Computed values

crystal & space group & case & method & remark & maximum zone-center phonon frequency (no LO-TO splitting) [1/cm] \\
\hline
ZrNbAl4 & F-43m & - & HSE06 hybrid DFT & without LO-TO splitting & 520 \\
SrZrBi2O8 & C2/m & - & r2SCAN meta-GGA & without LO-TO splitting & 713 \\
MnGaSn & I4mm & constrained to the MnAlSn lattice & HSE06 hybrid DFT & without LO-TO splitting & 269 \\
Ba3NiO4 & R-3c & ε_[11-20] = -2.4%, uniaxial & rigid-ion Morse (force field) & without LO-TO splitting & 658 \\